First-principles data

- (11-20) BaLa2Co surface (space group P-3m1), thickness t = 10.1 Å: DFT-PBEsol specific surface energy 0.8 J m⁻²
- (100) Pd8SbSe2 surface (space group C2/m), thickness t = 20.9 Å: DFT-r2SCAN specific surface energy 0.6 J m⁻²
- Pd8Zn2Sb (space group C2/m), (110) surface, 3.9 Å film: DFT-HSE06 (remark: doubtful: it includes the strain energy of another functional's geometry) specific surface energy 1.4 J m⁻²
- (100) Zr2Rh2Ag surface (space group P4/mbm), thickness t = 7.5 Å: SevenNet-l3i5 (machine-learned potential) specific surface energy 1.6 J m⁻²
- (110) CrB-type YGe surface, thickness t = 15.8 Å: DFT-r2SCAN specific surface energy 1.6 J m⁻²
- (100) Fr2WOCl5 surface (space group I4mm), thickness t = 10.7 Å: DFT-PBEsol specific surface energy 0.1 J m⁻²
- (110) NbNiSn surface (space group F-43m), thickness t = 10.5 Å: DFT (LDA) specific surface energy 1.8 J m⁻²
- (110) YAgCu surface (space group I4mm), thickness t = 10.0 Å: DFT-r2SCAN specific surface energy 1.0 J m⁻²
- (11-20) NaScS2 surface (space group R-3m), thickness t = 7.4 Å: SevenNet-l3i5 (machine-learned potential) specific surface energy 0.7 J m⁻²
- (101) NiAlNO surface (space group P4/nmm), thickness t = 6.3 Å: HSE12s (remark: doubtful: it includes the strain energy of another functional's geometry) specific surface energy 1.0 J m⁻²
- BaGa5 (space group P6/mmm), (10-10) surface, 7.9 Å film: DFT-PBEsol specific surface energy 0.7 J m⁻²
- (101) Zr4PtGa surface (space group P4/mcc), thickness t = 8.4 Å: PET-OMat-S (machine-learned potential) specific surface energy 1.6 J m⁻²
- (0001) Pt3AuSb8 surface (space group R-3), thickness t = 7.5 Å: DFT-PBEsol specific surface energy 1.2 J m⁻²
- (100) Ce2Pd2In surface (space group P4/mbm), thickness t = 7.7 Å: DFT-PBEsol specific surface energy 1.4 J m⁻²
- (110) MgHfPt2Sb2 surface (space group I-42d), thickness t = 6.7 Å: DFT-r2SCAN specific surface energy 1.3 J m⁻²
- In3Ga2As2Sb3 (space group R3m), (11-20) surface, 8.8 Å film: DFT-r2SCAN specific surface energy 0.5 J m⁻²